Simulation summary

Formula, Symmetry, System, Theory, Remark, Result, lab value
B-O5Ta2(1 0 0), -, -, r²SCAN, about 0.6 eV less on a face of like energy, ionisation potential from a semi-local functional 8.10 eV; electron affinity E_ea calculated with a semilocal XC functional 4.43 eV, O5Ta2 (phase not stated): electron affinity = 3.3 eV
C9O4Sc2Si9(0001), "P3m1, trigonal", -, band alignment in G0W0 (on r2SCAN's bands), -, ionization energy (G0W0) 7.29 eV; one-shot GW electron affinity at the most stable facet 5.30 eV, -
CrFePt2, "P4/mmm, tetragonal", "neutral Fe monovacancy, Fe-rich", r²SCAN, -, energy of formation 0.97 eV, -
Ge2Te3, R-3m, -, r2SCAN+D4, -, bulk modulus K 32 GPa, -